{"formula": "PbBi2Se2S2", "sg": "R-3m", "xc": "r2SCAN+rVV10", "electric field gradient V_zz at Se [×10²¹ V/m²]": -3.19, "η of the EFG at Se": 0.00, "electric field gradient V_zz at S [×10²¹ V/m²]": 1.61, "η of the EFG at S": 0.00, "magnitude of the S quadrupole coupling constant [MHz]": 2.71, "highest zero-field quadrupole resonance frequency of the S nuclei [MHz]": 1.35}
{"formula": "MgPt2", "sg": "Pnma", "xc": "r2SCAN meta-GGA", "DOS at E_F with SOC [per eV per atom]": 0.45, "atomisation energy per atom including spin-orbit effects [eV/atom]": 4.67}
{"formula": "Ca3Mg7Ag4", "sg": "C2/m", "xc": "r2SCAN meta-GGA", "computed bandgap energy [eV]": 0.00}
{"formula": "Zn4Al", "sg": "R-3m", "xc": "r2SCAN meta-GGA", "mean atomic volume [Å^3/atom]": 14.7}
{"formula": "CeMgI6", "sg": "P-31m", "xc": "r2SCAN+rVV10", "Bader volume averaged over Ce sites [Å^3]": 20.2, "Bader volume averaged over Mg sites [Å^3]": 6.5, "Bader volume averaged over I sites [Å^3]": 50.0}
{"formula": "BaCuNiF7", "sg": "C2", "xc": "r2SCAN+U", "distance between the nearest copper and fluorine atoms [Å]": 1.84, "distance between the nearest nickel and fluorine atoms [Å]": 1.92, "distance between the nearest barium and fluorine atoms [Å]": 2.62}
{"formula": "Pd5Te2", "sg": "C2/c", "xc": "r2SCAN meta-GGA", "electric field gradient V_zz at Te [×10²¹ V/m²]": 9.11, "η of the EFG at Te": 0.89}
{"formula": "BaCaAu2Zn2", "sg": "P-3m1", "xc": "r2SCAN meta-GGA", "mean atomic volume [Å^3/atom]": 24.6}
{"formula": "CsKCuCl4", "sg": "P21/m", "xc": "HSE06 hybrid DFT", "maximum magnitude of the atomic-sphere moment μ(Cu) [μB]": 0.67}
{"formula": "Ti2Zn3", "sg": "I4/mmm", "xc": "r2SCAN meta-GGA", "bulk modulus B [GPa]": 113}
{"formula": "K2Pt(CN)6", "sg": "P-31m", "xc": "r2SCAN shifted to the HSE06 gap", "refractive index perpendicular to the c axis at 589 nm": 1.58, "index of refraction for c-polarized light (589 nm)": 1.59, "expt.": "K2Pt(CN)6 (phase not stated): refractive index 1.491 (single crystal, least principal value)"}
{"formula": "YZr2Ga", "sg": "Cmcm", "xc": "r2SCAN meta-GGA", "electric field gradient V_zz at Y [×10²¹ V/m²]": -1.28, "η of the EFG at Y": 0.05, "electric field gradient V_zz at Ga [×10²¹ V/m²]": 1.69, "η of the EFG at Ga": 0.61, "magnitude of the Ga quadrupole coupling constant [MHz]": 7.00, "highest zero-field quadrupole resonance frequency of the Ga nuclei [MHz]": 3.71}
{"formula": "V3W2O12", "sg": "Pbcn", "xc": "r2SCAN+U", "E_f [eV/atom]": -2.25}
{"formula": "Pt4InSn12", "sg": "Im-3", "xc": "r2SCAN meta-GGA", "DOS at E_F with SOC [per eV per atom]": 0.39}
{"formula": "Zn2BeWN4", "sg": "Pmn2_1", "xc": "r2SCAN meta-GGA", "electron DOS effective mass [m₀]": 6.0, "N_c at room temperature [per cm³]": 3.7e+20, "energy difference between the first and second conduction bands [eV]": 0.00, "valence-band hole effective mass [m₀]": 1.1, "valence band DOS mass [m₀]": 2.8, "effective density of states in the valence band at room temperature [per cm³]": 1.2e+20}
{"formula": "Sc6ZrAl", "sg": "Cmmm", "xc": "r2SCAN meta-GGA", "maximum ρλ over the transport axes [×10⁻¹⁶ Ω m²]": 47.3}